DFT results

bare TaC(100) by r²SCAN+rVV10 -> εd − EF of surface-layer Ta 0.70 eV